Simulation summary

With PBEsol ΔSCF on r²SCAN+rVV10 geometries, we obtain for an Al atom (in C4H13AlNO; bonded to H, O and N, and to 3 O of the surface) of the adsorbed product of the step O-AlH2(NEtMe2)* + H2O → O-AlH(OH)(NEtMe2)* + H2 (earlier: AlH3(NEtMe2) binds at O-H and loses H as H2) on hydroxylated α-Al2O3(0001) (15.3 bridging OH/nm²) (surface coverage 0.73 nm⁻²) (remark: its lab check passed, but had no case like this; the product may have lower forms) a ΔBE(Al 2p3/2) vs. the substrate peak of -0.11 eV. Calculations on a surface Al atom (bonded to 3 N and F; 1.8 Å below the adsorbate-free surface's top heavy atom; one of 2 alike) beside intact adsorbed MeOH on AlN(0001) with a 3:4 ratio of adsorbed F to top-layer Al (surface coverage 1.00 nm⁻²) with PBEsol ΔSCF on r²SCAN+rVV10 geometries (remark: its lab check passed, but had no case like this; the slab has an unscreened polarization field; the slab's own field lowers the top's lines by roughly 0.55 eV against the substrate's; a bond of the surface opens) yield a ΔBE(Al 2p3/2) vs. the substrate peak of 0.96 eV.